DFT results

lead tin oxide PbSn9O20 (P2/m) by r2SCAN+rVV10 -> shear modulus 92 GPa, Young's modulus 240 GPa
ordered Ga0.5Al0.5N (Pmn2_1), wavelength: 248, thickness: 2000, diameter: 50, bias: 3, gap: HSE06, bands: semilocal by HSE06, with r2SCAN's spin-orbit correction -> calculated band gap in the photodiode 4.06 eV
orthorhombic copper(II) tantalate by r2SCAN+U -> volume 11.8 Å³/atom
C12H11BNF3 (P1) by r2SCAN+rVV10 -> energy of formation -0.19 eV/atom
CO2S12 (R-3m) by HSE06+D3 -> net moment 0.00 μB/atom
yttrium gallium selenide Y5GaSe4 (I4/m), spin-orbit: if heavy by r2SCAN meta-GGA -> resistivity at 300 K of a square wire 8 nm wide in r2SCAN, with any correction for spin-orbit coupling 40.1 μΩ cm
intermetallic FeAu7 (Fm-3m) by r2SCAN meta-GGA -> volume 17.1 Å³/atom
magnesium vanadium sulfide Mg3VS4 (P6_3/mmc) by Boltzmann equation in r2SCAN+rVV10 (remark: without scattering by spins) -> mean lattice thermal conductivity in r2SCAN with dispersion forces at 300 K 8.4 W/(m K)
Cu4FeGe2S8Zn (Amm2) by r2SCAN meta-GGA -> depth of absorption at 30.4 nm by TDDFT 54.7 nm, depth of absorption at 58.4 nm by TDDFT 15.1 nm, reflectance at 30.4 nm by TDDFT 0.24 %, reflectance at 58.4 nm by TDDFT 9.9 %
InAs (indium arsenide) (Pbam), temperature: 300, grain: 50 by r2SCAN+rVV10 -> lattice thermal conductivity in its best direction at 300 K by the Boltzmann equation in r2SCAN 11.79 W/(m K), mean lattice thermal conductivity with one isotope of each element at 300 K by the Boltzmann equation in r2SCAN 9.15 W/(m K), share of the heat-carrying phonons' scattering that is by four-phonon collisions at 300 K by the Boltzmann equation in r2SCAN 18.1 %, free path beyond which half of the heat is carried at 300 K by the Boltzmann equation in r2SCAN 147.2 nm, lattice thermal conductivity along a at 300 K by the Boltzmann equation in r2SCAN 7.45 W/(m K), lattice thermal conductivity along b at 300 K by the Boltzmann equation in r2SCAN 8.19 W/(m K); vs experiment: InAs (F-43m): thermal conductivity 0.273 W/(cm K) (300 K, lattice part)
AlSSi8 (P-3m1) by HSE06+D3 -> energy of formation -0.18 eV/atom
bismuth rhodium oxide Bi2Rh2O7 (Fd-3m) by Meep, on r2SCAN -> wire-grid extinction ratio at 248 nm 43.8 dB, wire-grid transmittance at 248 nm 40 %
Y2Se3 (yttrium(III) selenide) (R-3c) by r2SCAN+rVV10 -> net moment 0.00 μB/atom
calcium iron osmium oxide Ca2FeOsO6 (P2_1/c) by r2SCAN+U -> lead of parallel spins over the best other order -239 meV per magnetic atom
mercury zinc tin sulfide HgZnSnS4 (I-4), (101) surface by r2SCAN+rVV10 -> surface energy 0.41 J/m2
radium hafnium oxide Ra2HfO4 (I4/mmm) by r2SCAN meta-GGA -> density 9.33 g/cm³, cohesive energy 6.25 eV/atom
Hf3N2O3 (R-3m) by r2SCAN with independent particles and G0W0's gap, at 589 nm -> birefringence at 589 nm, if that lies below the direct gap 0.072, refractive index at 589 nm, if that lies below the direct gap 2.48
intermetallic MgRu (P4/mmm) by r2SCAN meta-GGA -> density 6.63 g/cm³, energy above competing phases 279 meV/atom, cohesive energy 3.84 eV/atom, states at Fermi level 0.62 per eV per atom
strontium ruthenium oxide SrRu2O6 (P-31m), (10-12) surface by r2SCAN meta-GGA -> surface energy 0.94 J/m2
CaPb4Te5 (I4/m), (001) surface by r2SCAN+rVV10 -> ionization energy 4.87 eV
scandium magnesium nitride Sc2Mg6N (P-3m1) by r2SCAN meta-GGA -> density 2.25 g/cm³, energy above competing phases 14 meV/atom, cohesive energy 3.05 eV/atom, states at Fermi level 0.50 per eV per atom
BaTi2O3F4 (C2/m) by r2SCANh -> calculated least direct gap 4.43 eV, calculated band gap with spin-orbit coupling 3.99 eV, density 4.45 g/cm³, energy above competing phases 55 meV/atom
lanthanum gallium aluminum oxide La3Ga3Al2O12 (Ia-3d) by r2SCAN meta-GGA -> shear modulus 86 GPa, Young's modulus 220 GPa
O20SbV7 (021) (P1) by r2SCAN+rVV10 -> surface energy 0.52 J/m2